Simulation summary

Calculations on NbGe [Immm] (uniaxially strained by +1.5% along [100], zero transverse strain) with r2SCAN meta-GGA yield a mean NN distance of 2.589 Å, a minimum distance from Ge to its nearest neighbors of 2.485 Å and a longest Ge bond length in the first coordination shell of 2.717 Å. Calculations on Ge3SbO4F3 [R3] (using the Ge3PO4F3 cell parameters) with r2SCAN+rVV10 yield a mean NN distance of 1.876 Å and a Sb-site bond length averaged over the 4 nearest neighbours of 1.880 Å. Calculations on double perovskite Sr2AlTaO6 [Fm-3m] (+2% uniaxial strain along [110], other dimensions held) with r2SCAN meta-GGA yield a mean NN distance of 2.099 Å, a minimum distance from Sr to its nearest neighbors of 2.756 Å and a longest Sr bond length in the first coordination shell of 2.811 Å. Calculations on B11 TiAg (uniaxially strained by +1.6% along [110], zero transverse strain) with r2SCAN meta-GGA yield a mean NN distance of 2.853 Å, a minimum distance from Ti to its nearest neighbors of 2.787 Å and a longest Ti bond length in the first coordination shell of 2.954 Å.